Simulation summary

HISS + transition-state theory with r2SCAN prefactors run on O-site vacancy in a low-density amorphous InGaZnO4 model (4.75 g/cm³), simulation cell of 168 atoms, sample ID 6 (remark: a learned potential made the glass; not checked against measurements) finished: Ea(D) of the defect (q = +2, 100–400 °C) = 2.05 eV, log10 of the Arrhenius prefactor of the diffusivity in cm²/s for charge +2 between 100 and 400 °C = -0.7
HSE06-D3(BJ)//r2SCAN+rVV10 run on methylated amorphous SiO2 as a model for SiOCH, with 2.8 Si–CH3 nm⁻² and 1.4 OH nm⁻², inhibitor layer of butanoic acid (bound by nPrCOOH + OH* → C4H7O2* + H2O), A = 1.45 nm² per cell (remark: r2SCAN+rVV10 missed its lab check on layers' densities and losses; another form might fill its gaps; one patch of a glass that a learned potential made; the slab may have a lower form) finished: saturation coverage, until sites run out or further molecules gain over 0.6 eV less than the first = 0.7 molecules per nm²